Calculated properties

tetragonal intermetallic LaIr$_2$Ga$_2$ [I4/mmm], Sn on the Ga site, 1 in every 10 substituted | hybrid DFT (HSE06) | density of states within about 0.4 eV of the Fermi level 0.362 states/eV per atom
tetragonal CaIr$_2$Ge$_2$ (calcium iridium germanide) [I4/mmm], neutral Ge vacancy, 25-atom simulation cell | rev-vdW-DF2 | density of states within about 0.4 eV of the Fermi level 0.439 states/eV per atom
W2MoGe3Si3 [Cm], neutral Ge vacancy (next to 2 Ge, 2 Mo, 3 Si and 3 W), 27-atom cell | r2SCAN+rVV10 | density of states within about 0.4 eV of the Fermi level 0.329 states/eV per atom
monoclinic intermetallic MgAg$_3$ [C2/m], neutral Mg-on-Ag antisite (site 3 of 3), 32-atom simulation cell | r2SCAN+SOC | density of states within about 0.4 eV of the Fermi level 0.264 states/eV per atom